DFT results

* LiMgOs2O6 (space group No. 155): AM05 D(E) averaged from about 0.4 eV below to about 0.4 eV above EF 0.519 states/eV per atom
* Si4GeC3 (space group No. 215): r²SCAN (remark: doubtful) D(E) averaged from about 0.4 eV below to about 0.4 eV above EF 0.085 states/eV per atom
* YB2C2 (space group No. 127), neutral vacancy on the carbon sublattice, 40-atom cell: r²SCAN D(E) averaged from about 0.4 eV below to about 0.4 eV above EF 0.172 states/eV per atom
* W4Mo3N7 (space group No. 187): RPBE D(E) averaged from about 0.4 eV below to about 0.4 eV above EF 0.554 states/eV per atom
* La2Pd3PtGa3Al3 (space group No. 156): GGA-PBE D(E) averaged from about 0.4 eV below to about 0.4 eV above EF 0.419 states/eV per atom
* In2NP (space group P3m1), neutral P-on-In antisite (next to 3 N and 1 P), 36-atom cell: GGA-PBEsol D(E) averaged from about 0.4 eV below to about 0.4 eV above EF 0.167 states/eV per atom
* Ca2Pb3Sn3 (space group No. 115), yttrium replacing calcium (next to 4 Pb and 8 Sn), 25% Y: GGA-PBE (remark: doubtful) D(E) averaged from about 0.4 eV below to about 0.4 eV above EF 0.458 states/eV per atom
* R8 Ge, neutral lattice vacancy (site 1 of 2), 32-atom cell: GGA-PBEsol D(E) averaged from about 0.4 eV below to about 0.4 eV above EF 0.243 states/eV per atom